First-principles data

crystal; symmetry; system; method; result
In5P3As2; Cm, No. 8; -; DFT (PBEsol); formation enthalpy -0.20 eV/atom
InCu2Sb; P-6m2; -; vdW-DF-cx; V/N 18.8 A^3/atom
HgSiNP; P3m1, No. 156; -; DFT (PBE); V/N 17.7 A^3/atom
MgCl2; -; sheet; AM05; IP 8.24 eV